Q: What does r²SCAN+rVV10 give for NiCp2 adsorbed on bare Rh(111) (molecularly adsorbed at 1.01 per nm²) (remark: partly dissociated, with a bond stretched by over 18%; the clean slab may have lower forms)?
A: The shortest bond from adsorbate Ni to surface Rh is 2.39 Å, the shortest bond from adsorbate C to surface Rh is 2.10 Å, the largest change in Ni-C bond length on adsorption is 2.577 Å, the largest change in C-C bond length on adsorption is 0.068 Å and the largest change in C-H bond length on adsorption is 0.022 Å.